Computed values

formula & symmetry & theory & result \\
\hline
Li5SbO5 & C2/m & r2SCAN, averaged at 300 K, over all directions & average effective mass of holes 1.85 m₀ \\
(001)-oriented chalcopyrite ZnGeP2 surface & I-42d & r2SCAN & γ_surf 1.00 J/m^2 \\
Mo2O4(P2O7) & Pc & r2SCAN+U & elastic shear modulus 35 GPa; E-modulus 88 GPa \\
Pb2Be4O7 & P6_3mc & PBEsol & magnetization M 0.00 μ_B/atom \\